GGA-PBEsol gives a Co-for-Ni substitution (CoNi) in nickel disilicide (Fm-3m) (remark: not checked against measurements) a hydrostatic strain-induced shift in formation energy at ΔV/V = -1.5% of -48 meV, a hydrostatic strain-induced shift in formation energy at ΔV/V = +1.5% of 47 meV, a change in defect formation energy at -2% biaxial strain in the (001) plane of -31 meV, a change in defect formation energy at +2% biaxial strain in the (001) plane of 47 meV, a ΔE^f (σ ∥ [100], ε = -1%) of -4 meV and a ΔE^f (σ ∥ [100], ε = +1%) of 7 meV. r²SCAN + a Boltzmann size-effect model predicts that Pt5Ca (P6/mmm) ((10-11) surface orientation, in-plane transport direction orthogonal to [-12-10], no grain boundaries, purely diffuse surface scattering) (remark: not checked against measurements; its bulk resistivity comes from a calculation that missed its lab check) has an electrical resistivity at T = 295 K for a square cross-section interconnect line with 5 nm width of 44.9 μΩ-cm, an electrical resistivity at T = 295 K for a square cross-section interconnect line with 10 nm width of 30.5 μΩ-cm and an electrical resistivity at T = 295 K for a square cross-section interconnect line with 20 nm width of 23.5 μΩ-cm. B2GP-PLYP-D3(BJ)//ωB97X-D3(BJ) predicts that the reaction CHClBrI(g) → CHClI(g) + Br(g) (remark: not checked against measurements) has a bond cleavage energy at 0 K of 2.46 eV. r²SCAN+rVV10//rev-vdW-DF2 predicts that the reaction SiH3* → SiH2* + H* on Ni/Si-terminated NiSi(111) (remark: not checked against measurements) has a reaction energy for separately adsorbed reactants and products of -0.56 eV. DD-PBE0 on HSE06 geometries gives the Rh interstitial (Rh_i) in silicon (charge 0, spin 1/2, about C2v symmetry, nucleus: Si with 4 Si at 2.34 to 2.36 Å, 4.84 Å from the atom with the most spin, mean of 2 alike) (remark: sensitive to the k-mesh) a site spin magnetisation (Voronoi-cell integration) of 0.000 electrons. HSE gives the Na interstitial (Na_i) in zinc-blende aluminum phosphide (μ_i = μ_i(pure element) for every species) (remark: a lower state may be missing; not checked against measurements) a formation energy for E_F in the middle of the band gap of 1.10 eV, a favoured charge state with the Fermi energy at the middle of the band gap of 1 e and a defect formation energy of the +1 charge state for E_F at the valence band edge of -0.04 eV. DD-PBE0 on r²SCAN+rVV10 geometries predicts that perovskite-phase BaTiO3 ((111) film, +2% epitaxial strain, Cm phase) (remark: not checked against measurements) has a computed band gap of 4.15 eV. r²SCAN predicts that a Ga atom (bonded to 4 O; 3.08 Å from the defect) at interstitial H (charge +1; as a hydroxyl; nearest metals Ga at 2.4 Å, Zn at 2.4 Å, Zn at 2.5 Å, Zn at 2.8 Å and Ga at 2.9 Å) in InGaZnO4 with an amorphous structure (remark: not checked against measurements; a learned potential made the glass; without the cell's charged background, about 0.2 eV higher per unit of positive charge; with the core hole its sign may differ) has an initial-state Ga 1s core-level binding energy shift relative to the Ga average in the defect-free film of -0.22 eV and a Ga 1s binding energy shift in the initial-state approximation, relative to the same atom without the defect of -0.01 eV. HSE06 on r²SCAN geometries predicts that the undissociated screw dislocation in carbon (Fd-3m) (Burgers vector 1/2⟨110⟩, line along ⟨110⟩, core structure: glide set, reconstructed with a double period, dipole array with cores 12 Å apart) (remark: the same calculation in r2SCAN missed its lab check; the lowest structure's cores lie off even spacing, which raises its energy a little) has an excess core energy per unit length over the most stable r2SCAN core structure of 0.182 eV/Å. rev-vdW-DF2 gives MeSH adsorbed on Ru(0001), with a quarter layer of O in hcp hollows (2×2) (adsorbed as the whole molecule, 0.99 per square nanometre) a closest bonding distance of adsorbate S to surface Ru of 2.40 angstrom. B2GP-PLYP-D3(BJ)//ωB97X-D3(BJ) predicts that dissociative electron attachment to gas-phase Cu(OAc) giving Cu⁻ + OAc (remark: not checked against measurements) has a 0 K thermochemical threshold energy of 2.35 eV. rev-vdW-DF2//PBE0-D3(BJ) predicts that the gas-phase reaction vtms → Si(CH2)(CH3)2 + C2H4 (vtms: vinyltrimethylsilane, SiC5H12) (remark: not checked against measurements) has a heat of reaction, ΔH, at 298 K of 204.8 kJ/mol. ωB97M-V//r²SCAN+rVV10 gives the reaction C6H6N* + H2O → aniline + OH* at a full inhibitor layer of aniline (bound by aniline + OH* → C6H6N* + H2O; 3.9 per nm²) on amorphous Ta2O5 surface with an OH density of 4.7 nm⁻² (in-plane cell area 1.27 nm²) (remark: r2SCAN+rVV10 missed its lab check on layers' densities and losses; one patch of a glass that a learned potential made; the slab has a lower form) an E_a from the adsorbed state of 0.62 eV, an apparent barrier (transition state vs. separated reactants) of -0.24 eV, a reaction energy from the separated reactants to the adsorbed products of -1.40 eV, a ΔE_r for non-interacting reactants going to non-interacting products of 0.17 eV and an energy of desorption of the volatile product of 1.57 eV. r²SCAN+rVV10//rev-vdW-DF2 gives the H-elimination step cyclo[CH2CH2CH2CH2CH2]* → cyclo[CH2CH2CH2CH2CH]* + H* on an Ir(111) slab (remark: the same calculation in rev-vdW-DF2 missed its lab check) an energy barrier for the surface reaction from the adsorbed initial state of 0.56 eV and an apparent activation energy relative to the gas-phase reactant of -0.25 eV. RPBE predicts that the Σ49 (853)[-111] symmetric tilt grain boundary in bcc W (remark: the same calculation in r2SCAN missed its lab check) has a grain boundary energy of 2.208 J/m². BEEF-vdW on rev-vdW-DF2 geometries predicts that an ordered monolayer of the thiol C6HF5S (R-SH → RS* + ½ H2, R = pentafluorophenyl) on clean copper (111) surface (molecular coverage 3.04 nm⁻², 1 per periodic cell) (remark: this kind of calculation missed its lab check; without the metal adatoms that real thiolates bind; such changes were mostly too negative) has a coating-induced work function change of 0.41 eV. r²SCAN+rVV10 gives the etch step (*N)3Si(NH2) + HF(g) → (*N)3SiF + NH3(g) (HF replacing NH2) on a-Si3N4 with 4.3 NH2/nm² and 4.3 NH/nm² (reacting Si initially has N nearest neighbors at 1.72, 1.75, 1.77 and 1.77 Å and loses its bond to the one at 1.72 Å, 1.16 nm² cell) (remark: not checked against measurements; one patch of a glass that a learned potential made; one site of one small amorphous model; the surface is metastable, as it has a lower form) an energy of adsorption before reaction (negative = favourable) of -1.01 eV. HSE gives a Ta-for-Sb substitution (TaSb) in rhombohedral antimony telluride (R-3m) (remark: an unsure finite-size correction; a less sure level; a charge may not be stable; this method missed its lab check on levels) a ZPL energy for hole capture by the +1 charge state of 0.24 eV and a Franck–Condon relaxation energy on hole trapping by the +1 charge state of 0.09 eV. r²SCAN+rVV10 gives polar orthorhombic (Pca21) ZrO2 ((111) film at -3% biaxial strain, uniform polarization reversal through the tetragonal structure) (remark: not checked against measurements; the path passes a structure below both polar states; the tetragonal structure is distorted) a ferroelectric switching energy barrier of 23.6 meV per formula unit. DD-PBE0 gives hydrogen interstitial (H_i) in amorphous Ga-Zn oxide with Ga:Zn = 1:1 (E_F at CBM, ½H2 as reference state, 162-atom structure no. 8) (remark: a learned potential made the glass; the activation energy is too high, to judge by measurements) a formation energy of the most stable site plus percolation barrier for migration, charge +1 of 1.27 eV. ωB97M-V//r²SCAN+rVV10 gives the reaction BH3(g) → BH2* + H* (dissociative adsorption) at two neighbouring top atoms (bare Si and bare Si) on otherwise H-covered (0001) surface of 4H-SiC (in-plane supercell area 0.98 nm²) (remark: not checked against measurements; its electronic state is in doubt) an overall reaction energy, from the separated reactants to the product of -3.29 eV. RPBE//rev-vdW-DF2 predicts that the reaction Ti(CH3CH(CH3)O)4(g) + 1/2 [AlCl3]2(g) + 7/2 H2(g) → TiAl(s) + 4 CH3CH(CH3)OH(g) + 3 HCl(g) (remark: this method missed its lab check, putting depositions too far uphill) has a reaction energy (electronic) of 6.15 eV, a Gibbs reaction energy at 200 °C, all gases at 1 bar each of 4.73 eV, a Gibbs reaction energy at 300 °C, all gases at 1 bar each of 4.38 eV and a Gibbs reaction energy at 400 °C, all gases at 1 bar each of 4.04 eV. HSE06 on r²SCAN geometries gives an O atom (bonded to 2 In and 2 Zn; 2.86 Å from the defect) at an O vacancy holding one H (charge -1; as H on metal; the missing O was bonded to 1 In, 1 Ga and 1 Zn; nearest metals In at 1.7 Å, In at 2.0 Å, In at 2.3 Å, Zn at 2.3 Å and Zn at 3.7 Å) in In-Ga-Zn oxide (amorphous, 5:1:6 metal atomic ratio) (remark: such values missed their lab check; a learned potential made the glass; the structure isn't a minimum in HSE06; metals trap two of the electrons, and in HSE06 such forms are almost never as stable as charge +1) a ¹⁷O quadrupolar coupling constant C_Q of 4.75 MHz. RPBE//rev-vdW-DF2 predicts that Al(CH3CH(CH2)CH3)2(Me-amd)* on Al–Co-terminated CoAl(110) (Me-amd: N,N'-dimethylacetamidinate) (remark: the same calculation in rev-vdW-DF2 missed its lab check; the program warned about an electronic state) has a ΔE_ads (negative for stable adsorption) of 0.60 eV and a formation energy w.r.t. Al(s) + CH4(g) + NH3(g) + H2(g) of 11.43 eV.